First-principles data

## wurtzite-type AlN containing 2.08 at.% substitutional arsenic on an anion basis, σ = 0, Al48N47As supercell, monodomain
r2SCAN results
remark: not checked against measurements
e33: 1.48 C/m²
e31: -0.56 C/m²
e15: -0.29 C/m²
piezoelectric modulus e31,f of a laterally clamped film: -0.97 C/m²

## InGaZnO4 (space group R3m) with 4% W substitution on the In sublattice (4.9×10²⁰ cm⁻³), separate Ga and Zn layers, neutral dopants (periodic supercell), pristine r2SCAN lattice, site symmetry 3m, spin-orbit coupling excluded
TASK on r2SCAN geometries results
remark: the same calculation in HSE06 missed its lab check; dopant states pin the Fermi level, so the carrier count is an estimate
computed doping-induced band gap change between the host-like band edges: -0.010 eV

## saddle point for gas-phase formation of SiHClFSiF3 from SiF4 and SiHCl by insertion, on the S = 0 spin surface
ωB97X-D3(BJ) results
modulus of the imaginary frequency ω‡: 183 1/cm
sum of Hirshfeld charges on the atoms of the first reactant: -0.14 e

## amorphous SiO2 with a surface OH concentration of 4.1 × 10¹⁴ cm⁻², etch step (*O)SiF3 + Cl2(g) → *OCl + SiClF3(g) (Cl2 breaking the last Si-O back bond; once the site has reacted with 1 HF), Si center with bond distances of 1.56, 1.57 and 1.58 Å to F and 1.59 Å to O before reaction, 1.59 Å bond cleaved, 1.45 nm² simulation cell
HSE06-D3(BJ)//r2SCAN+rVV10 with a CCSD(T) cluster correction results
remark: r2SCAN+rVV10 missed its lab check on barriers; a lower path may exist; one patch of a glass that a learned potential made; one site of one small amorphous model; the surface is metastable, as it has a lower form
ΔE‡ relative to the adsorbed reactants: 3.98 eV
E(TS) − E(separated reactants): 3.66 eV
reverse barrier from the adsorbed products: 2.45 eV
overall reaction barrier, taken as the greatest climb from any state to a later one on the energy profile including desorption: 3.98 eV

## m-HfO2, Ca substituting for Hf (Ca_Hf), charge -1, spin 1/2, about C1 symmetry, nucleus: Hf with 7 O at 2.05 to 2.24 Å, 3.84 Å from the atom with the most spin
DD-PBE0 on HSE06 geometries results
remark: this charge is never the stable one; the isotropic part lacks core polarization
Hf-177 isotropic HFCC: -2.72 MHz
¹⁷⁷Hf anisotropic hyperfine parameter b (A∥ = a + 2b): -0.04 MHz

## rutile-type SnO2(110) slab with 7.0 HF per nm² adsorbed on its originally bare surface, in-plane supercell area: 1.29 nm2
r2SCAN+rVV10 results
remark: sensitive to the slab's thickness
vacuum level shift relative to the unmodified surface, referenced to the electrostatic potential deep in the slab: 0.45 eV

## amorphous oxide with a metal composition of In:Ga:Zn = 5:1:6, O atom (bonded to 2 In and 2 Zn at 1.95 to 2.25 Å), sample 7, generated by quenching, no defect introduced
HSE06 on r2SCAN geometries results
remark: such values missed their lab check; a learned potential made the glass
¹⁷O quadrupole coupling constant (C_Q): -2.08 MHz

## initially bare Al(100), after adsorbing 12.6 S per nm², 1.27 nm² cell
r2SCAN+rVV10 results
remark: a rebuilt layer, which a real surface needn't reach; from a provisional projection
average ICOHP of the intact Al–Al back bonds before surface modification, for a lifted surface Al that binds 4 added S: -2.58 eV
avg. ICOHP, intact back bonds to Al (modified surface, lifted surface Al bonded to 4 added S): -0.66 eV